Calculated properties

The (11$\bar{2}$0) facet of trigonal LiCuClBr (#156) (15.5 Å film) was studied in r2SCAN+D3(BJ) (remark: doubtful: it includes the strain energy of another functional's geometry), where its surface energy equals 0.20 J m⁻². Within DFT (PBEsol), the (11-20) surface of WP (P-6m2) (8.0 Å film) is found to have a surface energy of 2.69 J m⁻². Within DFT (PBE), the (110) surface of Pd2Ni3 (I4/mmm) (3.8 Å film) is found to have a surface energy of 1.78 J m⁻². Within MACE-MPA-0 (machine-learned potential), the (11$\bar{2}$0) facet of rhombohedral Pb$_5$S$_3$SeTe (#160) (8.6 Å film) is found to have a surface energy of 0.19 J m⁻². Within DFT (PBE), the (010) facet of orthorhombic LiBC$_5$ (#38) (11.5 Å film) is found to have a surface energy of 3.18 J m⁻². Within r2SCAN+rVV10, the (110) surface of rutile HfO2 (P42/mnm) (6.9 Å film) is found to have a surface energy of 1.19 J m⁻². Within DFT (PBE), the (100) facet of tetragonal calcium nitride (CaN$_2$) (#139) (3.6 Å film) is found to have a surface energy of 0.50 J m⁻². Within DFT-LDA, the (11$\bar{2}$0) facet of hexagonal WN (#187) (14.2 Å film) (remark: doubtful: it includes the strain energy of another functional's geometry) is found to have a surface energy of 2.28 J m⁻². The (100) facet of orthorhombic titanium tantalum nitride (TiTaN) (#65) (10.5 Å film) was studied in DFT (PBEsol) (remark: doubtful: it includes the strain energy of another functional's geometry), where its surface energy equals 2.69 J m⁻². The (100) facet of alpha-ZrSi (13.9 Å film) was studied in DFT (PBEsol), where its surface energy equals 2.59 J m⁻². Within r2SCAN meta-GGA, the (11-20) surface of CuPt-ordered In2AsSb (R3m) (6.7 Å film) is found to have a surface energy of 0.50 J m⁻². Within r2SCAN+D3(BJ), the (100) facet of orthorhombic LaSbO$_4$ (#60) (8.1 Å film) is found to have a surface energy of 1.46 J m⁻².